Calculated properties

HSE06+D3(BJ) gives ScIBr (P21/m) a calculated E_gap of 0.00 eV.

HSE12s gives TaPd5Al4 (P4/mmm) a calculated E_gap of 0.00 eV.

HSE06 hybrid DFT gives the (001) face of Ti2MoGe6 (C222) (slab thickness = 20.1 Å) a calculated E_gap of 0.00 eV.

HSE06 hybrid DFT predicts that CaAl4 (Fmmm) has a calculated E_gap of 0.00 eV.